Calculated properties

Task: estimate the DFT (PBEsol) result for Cd7 Ga1 [P-6m2].
Answer: density 8.63 g/cm³, energy above competing phases 31 meV/atom and states at Fermi level 0.35 per eV per atom

Task: estimate the DFT (r2SCAN) result for Ir3Si [Cmcm].
Answer: volume 14.0 Å³/atom

Q: What does r²SCAN+rVV10 give for the (0001) facet of As1 Te2 Zr2 [R-3m]?
A: The surface energy is 0.19 J/m2.

Q: What does DFT (r2SCAN) give for an isolated Pt solute atom in C8 Nb15 Pt1 [Cm]?
A: The heat of solution of the dopant is 1.21 eV, the heat of solution of the dopant at saturation is 2.38 eV, the change of volume by one atom of the dopant is -3.3 Å³ and the binding energy of the dopant with a vacancy is 1.52 eV.

Q: What does HSEsol give for Al2 Ca1 O7 Sb2 [R32]?
A: The formation energy is -2.42 eV/atom.

Q: What does the study of adsorption in HSE06 (starting from r²SCAN's structures) give for the (103) facet of Cu2 Si2 Sr1 [I4/mmm]?
A: The adsorption energy of H by HSE06 is -0.55 eV, the adsorption energy of CO by HSE06 is -0.81 eV and the adsorption energy of H less that of CO by HSE06 is 0.26 eV.

Task: estimate the band alignment in G0W0 (on r²SCAN's bands) result for the (110) facet of Mg2 S2 Se1 Zn1 [Cmc21] (against: ZnSe).
Answer: ionisation energy by G0W0 7.82 eV, electron affinity by G0W0 3.20 eV, barrier for electrons from ZnSe by G0W0 0.85 eV, barrier for holes from ZnSe by G0W0 0.96 eV and limiting barrier from ZnSe by G0W0 0.85 eV

Task: estimate the DFT (r2SCAN) result for olivine-type CaYGaO4 [Pnma].
Answer: formation energy -3.10 eV/atom